{"compound": "La2GeMoO8", "space_group": "I-4", "method": "DFT (PBEsol)", "static relative permittivity": 17.9}
{"compound": "CaB2HfO6", "space_group": "R-3c", "system": "(0001) in-plane biaxial strain of -3.6%, no out-of-plane cell relaxation", "method": "r2SCAN meta-GGA", "static relative permittivity": 13.8}
{"compound": "Li2KAsBr6", "space_group": "R-3", "method": "r2SCAN meta-GGA", "static relative permittivity": 11.7}
{"compound": "tetragonal SrSnO3", "space_group": "I4/mcm", "method": "PBEsol+U+D3(BJ)-ATM", "static relative permittivity": 18.8, "expt.": "SrSnO3 (Pnma): static permittivity = 12 (ceramic)"}